DFT results

Within r2SCAN+rVV10, the etch step (*Si)3SiBr + HF(g) → (*Si)3SiF + HBr(g) (HF replacing Br) on Si(111) with a single bromine atom chemisorbed on each first-layer silicon atom (1.15 nm² supercell) (remark: its k-points omit Γ, so the gap may be too wide) is found to have a position of the slab's highest filled level prior to reaction, with the vacuum level set to zero of -5.68 eV, a LUMO level of the slab before the etch step (E<sub>vac</sub> = 0) of -4.40 eV and a slab HOMO energy vs. vacuum after reaction, with any gas-phase product removed of -5.78 eV.
The etch step (*O)SiF3 + CHF3(g) → *OCHF2 + SiF4(g) (CHF3 breaking the last Si-O back bond; once the site has reacted with 1 HF) on geminal-silanol-terminated α-quartz SiO<sub>2</sub>(0001) (9.7 OH nm⁻²) (1.44 nm² supercell) was studied in r2SCAN+rVV10, where its position of the slab's highest filled level prior to reaction, with the vacuum level set to zero equals -8.18 eV, its LUMO level of the slab before the etch step (E<sub>vac</sub> = 0) equals -1.93 eV, its slab HOMO energy vs. vacuum after reaction, with any gas-phase product removed equals -8.03 eV and its slab LUMO energy vs. vacuum after reaction, with any gas-phase product removed equals -1.76 eV.
amorphous HfO2 with 6.7 OH per nm², after adsorbing 0.8 HF per nm² (1.20 nm² cell) was studied in r2SCAN+rVV10 (remark: a rebuilt layer, which a real surface needn't reach; one patch of a glass that a learned potential made), where its slab VBM vs. vacuum equals -5.66 eV and its slab E<sub>C</sub> relative to the vacuum level equals -1.31 eV.
The reaction N-SiH2(NEt2)* + N → N-SiH(NEt2)* + NH (hydrogen abstraction by a radical; following N-H* + SiH2(NEt2)2 → N-SiH2(NEt2)* + HNEt2; the grafted Si is bonded to one NH of the surface) on β-Si<sub>3</sub>N<sub>4</sub>(0001) surface with 6.0 NH<sub>2</sub>/nm² and 6.0 NH/nm² (1.50 nm² surface cell) was studied in r2SCAN+rVV10, where its ε<sub>HOMO</sub> of the starting slab relative to the vacuum level equals -4.36 eV, its vacuum-aligned lowest empty level of the slab before the surface reaction equals -0.60 eV and its out-of-plane dipole moment change per cell from the starting surface to the transition state (outward positive) equals -0.03 e Å.
The etch step (*Ge)2GeBr2 → the surface without it + GeBr2(g) (GeBr2 leaving; once the site has reacted with 1 Br2) on Ge(100)-(2×1), with one Br on each dimer atom (1.28 nm² cell) was studied in r2SCAN+rVV10 (remark: includes the strain of a crowded layer; its k-points omit Γ, so the gap may be too wide), where its position of the slab's highest filled level prior to reaction, with the vacuum level set to zero equals -5.97 eV, its LUMO level of the slab before the etch step (E<sub>vac</sub> = 0) equals -4.90 eV, its slab HOMO energy vs. vacuum after reaction, with any gas-phase product removed equals -6.14 eV and its slab LUMO energy vs. vacuum after reaction, with any gas-phase product removed equals -5.73 eV.